We ran r2SCAN on a (010)-oriented surface of MnFeOsIr (space group P2_1/m) (slab: large) and found that its r2SCAN-calculated nitrogen adsorption energy ΔE_N is -1.36 eV, its r2SCAN-calculated oxygen adsorption energy ΔE_O is -0.65 eV and its E_ads(N) − E_ads(O) (r2SCAN) is -0.71 eV.
We ran r2SCAN on an O interstitial (O(i)) in Zr3Al (space group Pm-3n) and found that its single-atom oxygen binding energy in the host is 4.60 eV, its ΔV_rel(O_i) is 12.2 Å3 and its change in total magnetization of the cell upon insertion of one O atom is -0.85 μ_B.
We ran r2SCAN+rVV10 on MgIrAl2 (space group P4/mmm) and found that its ΔEf is -0.44 eV per atom.
We ran r2SCAN on a (103)-oriented surface of LiGa2PN4 (space group I-4) and found that its surface energy σ is 2.16 J/m2.
We ran PBEsol on Zr2Mo2C3As (space group P6_3/mmc) and found that its net magnetization is 0.00 Bohr magnetons per atom.
When VFeRuAl (space group F-43m) is calculated with r2SCAN, the volume per atom is 12.4 Å3/atom.
When GeWO4 (space group Cmmm) is calculated with HSE06, the net magnetization is 0.00 Bohr magnetons per atom.
We ran r2SCAN on BeWN2 (space group Pnnm) and found that its density is 10.30 g cm⁻³, its signed distance to the hull of all other phases (positive above) is 11 meV atom⁻¹ and its atomization energy per atom is 6.24 eV per atom.
When Ca3WO6 (P21/c) is measured, the formation enthalpy is -2933 kJ/mol (298 K). We ran r2SCANh on double perovskite Ca3WO6 and found that its ΔEf is -3.05 eV per atom.
We ran HSE06 on LiCd2Zn2AlS6 (space group P1) and found that its calculated bandgap energy is 3.33 eV.
We ran r2SCAN on the (100) surface of GaSnTaO6 (space group P42nm) and found that its surface energy σ is 1.32 J/m2.
We ran HSE06 on Lu2PaNpO8 (space group I-4m2) and found that its ΔEf is -3.63 eV per atom.